crystal	space group	system	method	remark	γ_surf [J m-2]
PtAu3	P-6m2, no. 187	(11-20) surface plane, 5.6 Å slab	hybrid DFT (HSE06)	doubtful: it includes the strain energy of another functional's geometry	1.25
CdSiN2	Pna2_1, no. 33	(010) surface plane, 10.0 Å slab	DFT (PBEsol)	-	1.88
BaGeOsO6	P312	(11-20) surface, 10.3 Å film	vdW-DF	doubtful: it includes the strain energy of another functional's geometry	0.53
Mg4SnSb	P4/mmm, no. 123	(101) surface plane, 15.7 Å slab	hybrid DFT (HSE06)	doubtful: it includes the strain energy of another functional's geometry	0.47
Ru3PtAl4	R-3m, no. 166	(11-20) surface plane, 10.5 Å slab	mBEEF	doubtful: it includes the strain energy of another functional's geometry	2.48
MnFe8	I4/mmm	(110) surface, 5.9 Å film	MACE-MPA-0 (machine-learned potential)	-	2.51
MgScGa	P6_3/mmc, no. 194	(10-10) surface plane, 4.1 Å slab	hybrid DFT (HSE06)	doubtful: it includes the strain energy of another functional's geometry	1.56
CrAs2 (chromium diarsenide)	Cmc2_1, no. 36	(010) surface plane, 11.3 Å slab	PET-OMat-S (machine-learned potential)	-	0.71